Simulation summary

* decomposition of chemisorbed or physisorbed Rh(CH$_2$CHCH$_2$)(CO)$_2$ to surface-bound Rh(CH$_2$CHCH)(CO)$_2$ and H on Al/Rh-terminated RhAl(110): harmonic transition-state theory on r2SCAN+rVV10//rev-vdW-DF2 (remark: the same calculation in rev-vdW-DF2 missed its lab check on barriers) log10(k$_1$/s⁻¹), forward step, T = 200 °C 3.1, log10(k$_1$/s⁻¹), forward step, T = 300 °C 4.8, log10(k$_1$/s⁻¹), forward step, T = 400 °C 6.1, log10 of the reverse reaction rate per site in s⁻¹ at unit coverages and 300 °C 3.9, log10 of the reactive sticking coefficient at 300 °C 0.0
* CF$_3$C(O)$_2$CHC(CF$_3$)O* dissociation into CHC(CF$_3$)O* and CF$_3$C(O)O* on Ir(111): harmonic transition-state theory on optB88-vdW//rev-vdW-DF2 (remark: the same calculation in rev-vdW-DF2 missed its lab check on barriers) log10(k$_1$/s⁻¹), forward step, T = 200 °C 11.6, log10(k$_1$/s⁻¹), forward step, T = 300 °C 11.9, log10(k$_1$/s⁻¹), forward step, T = 400 °C 12.1, log10 of the reverse reaction rate per site in s⁻¹ at unit coverages and 300 °C 3.2
* elementary step CH$_3$N(C)CH$_2$* + * → CH$_3$N(C)CH* + H* on W(110): harmonic transition-state theory on RPBE//rev-vdW-DF2 log10(k$_1$/s⁻¹), forward step, T = 200 °C 8.8, log10(k$_1$/s⁻¹), forward step, T = 300 °C 9.5, log10(k$_1$/s⁻¹), forward step, T = 400 °C 10.1, log10 of the reverse reaction rate per site in s⁻¹ at unit coverages and 300 °C 4.9
* conversion of the ring species cyclo[CH$_2$CH$_2$CH$_2$CH$_2$CHCH]* to cyclo[CH$_2$CH$_2$CH$_2$CHCHCH]* with release of H* onto Mo(110): harmonic transition-state theory on r2SCAN+rVV10//rev-vdW-DF2 (remark: the same calculation in rev-vdW-DF2 missed its lab check on barriers) log10(k$_1$/s⁻¹), forward step, T = 200 °C 11.6, log10(k$_1$/s⁻¹), forward step, T = 300 °C 11.8, log10(k$_1$/s⁻¹), forward step, T = 400 °C 12.0, log10 of the reverse reaction rate per site in s⁻¹ at unit coverages and 300 °C 5.4, log10 of the reactive sticking coefficient at 300 °C 0.0
* SiCl2CH3(a) → SiClCH3(a) + Cl(a) on the Si-terminated (111) face of NiSi2: harmonic transition-state theory on optB88-vdW//rev-vdW-DF2 (remark: the same calculation in rev-vdW-DF2 missed its lab check on barriers) log10(k$_1$/s⁻¹), forward step, T = 200 °C 2.4, log10(k$_1$/s⁻¹), forward step, T = 300 °C 4.2, log10(k$_1$/s⁻¹), forward step, T = 400 °C 5.4, log10 of the reverse reaction rate per site in s⁻¹ at unit coverages and 300 °C 5.2
* the reaction HN(CH3)2* → N(CH3)2* + H* on Co/Si-terminated CoSi(100): harmonic transition-state theory on optB88-vdW//rev-vdW-DF2 (remark: the same calculation in rev-vdW-DF2 missed its lab check on barriers) log10(k$_1$/s⁻¹), forward step, T = 200 °C 2.1, log10(k$_1$/s⁻¹), forward step, T = 300 °C 4.0, log10(k$_1$/s⁻¹), forward step, T = 400 °C 5.3, log10 of the reverse reaction rate per site in s⁻¹ at unit coverages and 300 °C 4.3, log10 of the reactive sticking coefficient at 300 °C -0.8
* splitting of chemisorbed CO$_2$ into adsorbed CO and an oxygen adatom on Si-terminated WSi$_2$(112) with the tetragonal structure: harmonic transition-state theory on RPBE//rev-vdW-DF2 log10(k$_1$/s⁻¹), forward step, T = 200 °C 7.6, log10(k$_1$/s⁻¹), forward step, T = 300 °C 8.8, log10(k$_1$/s⁻¹), forward step, T = 400 °C 9.6, log10 of the reactive sticking coefficient at 300 °C -5.9
* reaction Ru(dmbd)(CO)3* → Ru(dmbd)(CO)2* + CO* on Ru(0001) precovered with 7.5 O per nm², 1.59 nm² cell, dmbd: 2,3-dimethylbutadiene: harmonic transition-state theory on RPBE//rev-vdW-DF2 (remark: an adsorbed state may be short-lived; may be too fast, as any rise to the separated fragments isn't counted; the reactant is unbound in this method, so this means little) log10(k$_1$/s⁻¹), forward step, T = 200 °C 12.4, log10(k$_1$/s⁻¹), forward step, T = 300 °C 12.7, log10(k$_1$/s⁻¹), forward step, T = 400 °C 12.8